First-principles data

compound  space group  functional  result
Fe4Ni3Pt4  Immm, No. 71  r²SCAN  elastic constant (C44) 98.6 GPa; elastic constant (C55) 64.1 GPa; elastic constant (C66) 123 GPa
F7RhSr2  P21/c, No. 14  r²SCAN  elastic constant (C44) 30.2 GPa; elastic constant (C55) 40.1 GPa; elastic constant (C66) 25.3 GPa; elastic constant (C15) 6.3 GPa; elastic constant (C25) 3.8 GPa; elastic constant (C35) -4.0 GPa
Y2C2Te  C2/c  r²SCAN  elastic constant (C11) 130 GPa; elastic constant (C12) 54.3 GPa; elastic constant (C13) 53.1 GPa; elastic constant (C22) 131 GPa; elastic constant (C23) 50.5 GPa; elastic constant (C33) 122 GPa
AsO3Sr  P1, No. 1  r²SCAN  elastic constant (C11) 63.8 GPa; elastic constant (C12) 42.9 GPa; elastic constant (C13) 42.6 GPa; elastic constant (C22) 68.6 GPa; elastic constant (C23) 48.3 GPa; elastic constant (C33) 128 GPa
C18H32Cl2CoN12O4  P-1  r2SCAN+rVV10  elastic constant (C44) 7.8 GPa; elastic constant (C55) 7.9 GPa; elastic constant (C66) 5.4 GPa; elastic constant (C14) -0.7 GPa; elastic constant (C15) 1.4 GPa; elastic constant (C16) -2.0 GPa
Se2Yb  P4/nmm, No. 129  r²SCAN  elastic constant (C11) 118 GPa; elastic constant (C12) 81.0 GPa; elastic constant (C13) 31.0 GPa; elastic constant (C33) 95.1 GPa; elastic constant (C44) 21.0 GPa; elastic constant (C66) 58.2 GPa
ZnTiSb2O6  P1  r²SCAN  elastic constant (C45) 5.3 GPa; elastic constant (C46) -7.5 GPa; elastic constant (C56) -0.6 GPa
In3PdSr4  Pmm2, No. 25  r²SCAN  elastic constant (C44) 10.6 GPa; elastic constant (C55) 15.3 GPa; elastic constant (C66) 24.1 GPa